crystal	system	method	remark	estimated final outward KE of ejected Br following a recoil of 7.199 eV [eV]
initially bare monoclinic HfO2(-111), then modified (O replaced by 2 Br: 3.1 per nm²)	recoil ejection of Br from the surface, kick along the outward normal to the Br atom, which has 1 Br-Hf bond to the surface and is outermost, 1.31 nm² cell at 0 K	r²SCAN molecular dynamics	not checked against measurements	2.36